Compound & Symmetry & Case & Method & Lowest formation energy of an A$_{B}$ + B$_{A}$ antisite defect pair [eV] \\
\hline
CrB-type ScSi & Cmcm & elements: metals & DFT-PBEsol & 4.60 \\